Compound  Symmetry  Case  Method  Remark  Result
LuPd2Ge2  I4/mmm  -  PBEsol+SOC  -  density of states N(E) averaged over approximately EF ± 0.2 eV 0.515 states/eV per atom
In2GaPBi2  P3m1  -  LDA  -  density of states N(E) averaged over approximately EF ± 0.2 eV 0.144 states/eV per atom
Nb2WSi6  C222  constrained to the V2WSi6 lattice  optB88-vdW  -  density of states N(E) averaged over approximately EF ± 0.2 eV 0.309 states/eV per atom
La3YO  Pm-3m  -  SCAN+rVV10  -  density of states N(E) averaged over approximately EF ± 0.2 eV 0.764 states/eV per atom
PtAu2Zn3  P4/mmm  on the lattice of NiAu2Zn3  r2SCAN+rVV10  -  density of states N(E) averaged over approximately EF ± 0.2 eV 0.294 states/eV per atom
Hf2Ge  I4/mcm  -0.5% [110] uniaxial strain  OFR2  -  density of states N(E) averaged over approximately EF ± 0.2 eV 0.367 states/eV per atom; elastic strain energy 0.451 meV/atom; uniaxial normal stress (compression negative) -1.137 GPa
ω-zirconium  P6/mmm  -  PBEsol+SOC  -  density of states N(E) averaged over approximately EF ± 0.2 eV 1.018 states/eV per atom; average vF 3.174 10⁵ m/s
Ir2Rh2Cu  Cm  P = 5 GPa  PBEsol  -  density of states N(E) averaged over approximately EF ± 0.2 eV 0.952 states/eV per atom
LaGa2Al4  Cmmm  -  LDA  -  density of states N(E) averaged over approximately EF ± 0.2 eV 0.577 states/eV per atom
Ba2IrO4  I4/mmm  -0.5% [110] uniaxial strain  HSE06  -  density of states N(E) averaged over approximately EF ± 0.2 eV 0.392 states/eV per atom; elastic strain energy 0.230 meV/atom; uniaxial normal stress (compression negative) -0.915 GPa
Pt2Cu5Ni  I4/mmm  +2% (100) biaxial strain  r2SCAN+SOC  doubtful: the average over energy may be far from the value at the Fermi level itself, and can even change the other way  density of states N(E) averaged over approximately EF ± 0.2 eV 0.683 states/eV per atom
Ca2P  Pnnm  on the lattice of Sr2P  r²SCAN  -  density of states N(E) averaged over approximately EF ± 0.2 eV 0.788 states/eV per atom
MgRhCu2  I4/mmm  -  HSE06  -  density of states N(E) averaged over approximately EF ± 0.2 eV 0.379 states/eV per atom; average vF 6.373 10⁵ m/s
CuIn5  P4/mmm  on the lattice of AuIn5  r²SCAN  -  density of states N(E) averaged over approximately EF ± 0.2 eV 0.422 states/eV per atom
Ba2Sb  Fm-3m  constrained to the Ba2As lattice  HSEsol  -  density of states N(E) averaged over approximately EF ± 0.2 eV 0.477 states/eV per atom; average vF 5.024 10⁵ m/s
MgCu3B  Pm-3m  constrained to the MgNi3B lattice  PBEsol  -  density of states N(E) averaged over approximately EF ± 0.2 eV 0.304 states/eV per atom; free-carrier plasma energy averaged over all directions 5.238 eV; ρ × λ (directional average) 12.82 10⁻¹⁶ Ω m²
CaLi2As2  P-3m1  on the lattice of CaCu2As2  HSE06  -  density of states N(E) averaged over approximately EF ± 0.2 eV 0.571 states/eV per atom
LuCu4In  F-43m  -  PBEsol  -  density of states N(E) averaged over approximately EF ± 0.2 eV 0.112 states/eV per atom
BaIrNiCu  R3m  +0.8% (0001) biaxial strain  LDA  -  density of states N(E) averaged over approximately EF ± 0.2 eV 0.771 states/eV per atom; elastic strain energy 2.534 meV/atom; average in-plane stress (tensile positive) 2.523 GPa
Sr2Mg2HfScAu4  C222  constrained to the Sr2Mg2HfScPt4 lattice  r²SCAN  -  density of states N(E) averaged over approximately EF ± 0.2 eV 0.859 states/eV per atom
Ti2VSi2Ge  Cmmm  -  LDA  -  density of states N(E) averaged over approximately EF ± 0.2 eV 0.635 states/eV per atom
SrAl4  I4/mmm  -  TPSS  doubtful  density of states N(E) averaged over approximately EF ± 0.2 eV 0.236 states/eV per atom
La2PdCuGe2  P-6m2  +2.4% axial strain along [1-100] at fixed cross-section  PBEsol  -  density of states N(E) averaged over approximately EF ± 0.2 eV 0.719 states/eV per atom; elastic strain energy 6.044 meV/atom; uniaxial normal stress (compression negative) 3.530 GPa
TiVGe  I4/mmm  -0.5% [100] uniaxial strain  LDA  -  density of states N(E) averaged over approximately EF ± 0.2 eV 0.599 states/eV per atom